Simulation summary

Within PBEsol+DMFT, Rh3Co3Al2 in Pm is found to have a largest lasting moment of a d shell in the paramagnet of 1.439 μB, a largest instantaneous moment of a d shell of 1.849 μB and a mass enhancement of the quasiparticles of 3.544.
Within GGA-PBEsol, the (110) surface of MgTi4Rh5 in P4/mmm (4.4 Å film) is found to have a surface energy of 1.84 J/m².
BaPt2AsSb in P2_1/m was studied in MVS, where its theoretical band gap equals 0.00 eV.
Within HSE, Co on the Al site (Co_Al) (site 1 of 3) in ScAl2N3 in P-6m2 (substitution level 1/12) is found to have a lattice constant a of 3.471 Å, a lattice constant c of 12.64 Å, a mean distance from the doped site to its 5 nearest neighbours of 2.001 Å and a change in volume per atom of 0.038 %.
The (110) surface of NbO in Pm-3m (9.9 Å film) was studied in optB88-vdW, where its density of states within about 0.2 eV of the Fermi level equals 0.617 states/eV per atom.
the FeSeS(001) surface in P2_13 (13.8-Å-thick slab) was studied in GGA-PBEsol, where its ionization potential equals 4.94 eV.
A neutral Ta vacancy in Hf2TaMoSi2 in Pmc21 (24-atom cell) was studied in HSEsol, where its density of states within about 0.4 eV of the Fermi level equals 0.293 states/eV per atom.
Within GFN1-xTB (tight binding), a neutral Se-on-S antisite defect (Se_S) (next to 1 Ta and 2 W) in TaW3S4Se4 in Imm2 (24-atom supercell) (remark: doubtful: the cells may differ in a second way, such as a distortion that only some of them made, so their differences needn't come from the stated change) is found to have a density of states within about 0.4 eV of the Fermi level of 0.252 states/eV per atom.
A neutral interstitial B atom (B_i) in fcc Zr (27-atom supercell) was studied in r2SCAN+SOC, where its density of states within about 0.4 eV of the Fermi level equals 1.291 states/eV per atom.
Zr6N7Br in P1 (close pair) was studied in r²SCAN (remark: doubtful: the cells may differ in a second way, such as a distortion that only some of them made, so their differences needn't come from the stated change), where its interaction energy of the pair (negative for attraction) equals -7.848 eV.
Within HSE, a neutral Al-on-Ga antisite defect (Al_Ga) (site 4 of 5) in Ga5AlSb6 in Pm (24-atom host supercell, chemical potentials taken from the elemental phases) (remark: doubtful: it includes the strain energy of another functional's geometry) is found to have a formation energy of -0.06 eV.
the Zr2S3(010) surface in C2/m (5.4-Å-thick slab) was studied in HSE (remark: doubtful: it includes the strain energy of another functional's geometry), where its surface energy equals 0.59 J/m².